Computed values

A neutral niobium-on-molybdenum antisite in NbMoC₂ [No. 164] (pure-element reservoirs, 36-atom supercell) was studied in PET-OMat-S (machine-learned potential), where its ΔE_f equals -0.33 eV.

Within DFT (PBE), SiSn(0001) [No. 194] (H-terminated 20.7 Å slab) is found to have an EA of 4.11 eV.

Within DFT (PBE), ScInO₃ [No. 161] is found to have a formation enthalpy of -2.50 eV per atom.

A neutral lithium vacancy defect in Li₂Ca [No. 227] (24 atoms/cell) was studied in DFT (PBEsol), where its density of states within about 0.4 eV of the Fermi energy equals 0.768 states/eV per atom.

Zr₂NbC₃ [No. 71] was studied in LDA (VWN) (remark: doubtful: it includes the strain energy of another functional's geometry), where its ΔH_mix relative to ZrC (Fm3̄m) and NbC (Fm3̄m) equals -15.16 meV per atom.

A neutral silicon-on-chromium antisite in a sheet of CrSiTe₃ (30 atoms/cell) was studied in revPBE (remark: doubtful: the moment doesn't fit the electron count, so bands are partly filled on this k-mesh), where its total spin magnetic moment of the cell equals 14.38 Bohr magnetons and its maximum atom-resolved spin moment equals 2.886 Bohr magnetons.

Within PBE+D3, a sheet of Sb2S3 [R-3m] (1 layer) is found to have an energy of cleavage of 0.32 J m⁻².

CdHgZn₂S₄ [No. 6] was studied in DFT-LDA, where its calculated band gap E_g equals 0.68 eV.